(11-20) ordered Cd0.5Zn0.5S surface in R3m, film thickness 7.9 Å by PBE -> electron affinity 3.98 eV
(001) ordered Hf0.5Ti0.5O2 surface in P2/c, film thickness 7.7 Å by HSE06 -> electron affinity 3.24 eV
(11-20) ordered In0.4Ga0.6As surface in R3m, film thickness 4.1 Å by PBE -> ionization energy 5.04 eV
CsOs2O6 in I41/amd, neutral Os vacancy, 36-atom cell, from the pure elements by PBEsol (remark: doubtful) -> formation energy 4.21 eV
Si3GeSn2 in Imm2 by PBEsol -> volume 24.7 Å³/atom
(100) ordered ZnSe0.6Te0.4 surface in Imm2, film thickness 8.2 Å by PBEsol -> ionization energy 5.48 eV
ZrCoH3 (zirconium cobalt hydride) in Cmcm, (100) facet, film thickness 5.3 Å by PBE -> work function 3.60 eV
GeSb2SeTe3, neutral Te monovacancy (next to 3 Ge and 3 Sb) in a sheet, calculated in a cell of 28 atoms by PBEsol (remark: doubtful) -> ionization energy 5.08 eV
Ag3SbSe3 in R3c by PBE -> volume 26.0 Å³/atom
WSeS (tungsten sulfoselenide), isolated sheet by HSEsol (remark: doubtful: it includes the strain energy of another functional's geometry) -> energy of mixing from WSe2 and WS2 as such sheets -1.127 meV/atom
AgAu in R-3m, In on the Ag site, site fraction 1/16 by PBEsol -> substitution energy -0.26 eV
ReSTe in R3m, isolated sheet, 1-layer by PBE (remark: doubtful: it includes the strain energy of another functional's geometry) -> formation energy 0.01 eV/atom
(10-10) wurtzite aluminum phosphide surface, film thickness 6.7 Å by PBE -> surface energy 0.77 J/m2
(11-20) Ga5P2As2Sb surface in R3m, film thickness 4.1 Å by PBE+D3 -> calculated band gap 1.56 eV
InTe (indium monotelluride), isolated sheet by r2SCAN -> ionization energy 5.69 eV
Zr2HfGeO8 in I-4 by PBEsol -> density 7.201 g/cm³, mean distance to the nearest neighbour 1.939 Å, lattice constant a 4.988 Å, lattice constant c 10.41 Å, mean distance from Ge to its 4 nearest neighbours 1.785 Å, mean distance from Hf to its 4 nearest neighbours 2.027 Å